Task: estimate the vdW-DF-cx result for alpha-PbF2 in Pnma, No. 62 (ε_biax = +2.4% in the (001) plane).
Answer: hole effective mass (harmonic mean over directions) 1.808 m_0, ΔE vs. the undeformed cell 4.807 meV per atom and half-trace of the in-plane stress tensor (compression negative) 1.890 GPa

Task: estimate the PBE result for the cesium lead tin iodide Cs2PbSnI6 in P4/mmm, No. 123.
Answer: hole effective mass (harmonic mean over directions) 0.096 m_0

Q: What does PBE give for the lead zirconium titanium oxide Pb3ZrTi2O9 in Cmm2, No. 35 (sheared by +2.25% between the [010] and [100] axes) (remark: doubtful)?
A: The hole effective mass (harmonic mean over directions) is 0.610 m_0.

Task: estimate the PBEsol result for TaNbO5 in Cmcm (remark: doubtful).
Answer: hole effective mass (harmonic mean over directions) 1.476 m_0

Task: estimate the PBE+D3(BJ) result for LaOBiTe2 in P4/nmm, No. 129.
Answer: hole effective mass (harmonic mean over directions) 0.659 m_0, Hill shear modulus 20.44 GPa, Young's modulus (Voigt–Reuss–Hill average) 54.62 GPa, elastic stiffness coefficient c11 106.2 GPa and elastic stiffness coefficient c12 49.64 GPa

Q: What does PBE+D3 give for the indium aluminum nitride In4AlN5 in C2/m, No. 12 (ε_biax = +2% in the (001) plane)?
A: The hole effective mass (harmonic mean over directions) is 0.608 m_0.

Task: estimate the LDA result for MoWSSe3 in P3m1, No. 156 (uniaxial strain ε = +1.5% along [0001]).
Answer: hole effective mass (harmonic mean over directions) 0.981 m_0

Task: estimate the GLLB-SC result for the zirconium titanium oxide ZrTiO4 in P-42_1m, No. 113.
Answer: hole effective mass (harmonic mean over directions) 2.578 m_0

Task: estimate the PBE result for the calcium gallium aluminum telluride CaGaAlTe4 in I222, No. 23.
Answer: hole effective mass (harmonic mean over directions) 0.268 m_0

Task: estimate the WC result for ScSbSTe2 in R3m, No. 160.
Answer: hole effective mass (harmonic mean over directions) 0.222 m_0

Task: estimate the PBE result for NaScTe2 in I4/mcm (on the lattice of NaAlTe2).
Answer: hole effective mass (harmonic mean over directions) 0.537 m_0

Q: What does optB88-vdW give for WMoSe2Te2 in P3m1, No. 156?
A: The hole effective mass (harmonic mean over directions) is 1.105 m_0.

Task: estimate the non-SCC DFTB+LJ (tight binding) result for a nanosheet of molybdenum sulfide MoS2.
Answer: hole effective mass (harmonic mean over directions) 0.695 m_0

Task: estimate the PBE+D3(BJ) result for W4S7Se in Cm.
Answer: hole effective mass (harmonic mean over directions) 0.664 m_0

Q: What does PBEsol give for KAgH2O2 in Pma2, No. 28?
A: The hole effective mass (harmonic mean over directions) is 1.392 m_0.

Task: estimate the mBJ result for Ba3Sn2 in P43212 (-0.5% uniaxial strain along [001]).
Answer: hole effective mass (harmonic mean over directions) 0.875 m_0